Computed values

crystal & space group & method & remark & me* [m_0] \\
\hline
Ti₂Sn₃S₂Se₈ & P3m1 & r²SCAN+D3(BJ) & doubtful: the gap is so narrow that the bands may be inverted & 0.84 \\